## Ni₃SnN in Pm3̄m, biaxially strained by +3% in the (111) plane, cell otherwise fixed
DFT (PBEsol) results
lowest ω_opt(Γ) (< 0 if imaginary): -68.82 cm⁻¹